Calculated properties

TPSS gives RbTl$_3$Ta$_2$S$_2$Br$_{10}$ in #25 (remark: doubtful: it includes the strain energy of another functional's geometry) an energy of mixing from Tl2TaSBr5 and Rb2TaSBr5 in the I4mm structure of 1.351 meV/atom.
TPSS gives Rb$_3$TlTa$_2$S$_2$Br$_{10}$ in #25 (remark: doubtful: it includes the strain energy of another functional's geometry) an energy of mixing from Tl2TaSBr5 and Rb2TaSBr5 in the I4mm structure of 1.376 meV/atom.